First-principles data

InGaZnO4 (amorphous, quench rate = 270 K/ps), O atom (of a hydroxyl; neighbours Zn at 1.98 Å (which has 4 O), Zn at 1.99 Å (5 O), In at 2.13 Å (5 O); H at 1.030 Å; 1.03 Å from the defect) at interstitial H (charge +1; as a hydroxyl; nearest metals Zn at 2.4 Å, Zn at 2.5 Å, Zn at 2.6 Å, Ga at 2.6 Å and In at 2.6 Å), broadening of 1 eV, energy axis shifted so the ZnO peak matches experiment / r2SCAN with a full core hole (remark: such values missed their lab check; a learned potential made the glass) / oxygen K-edge photoabsorption onset (defined by σ reaching 0.25 Mb) 533.37 eV / E_centroid (O K-edge XAS, 528–548 eV) 539.99 eV / 1st peak energy in O K-XANES (of 2 peaks) 540.8 eV / O K-edge absorption peak energy (2nd of 2 peaks) 546.5 eV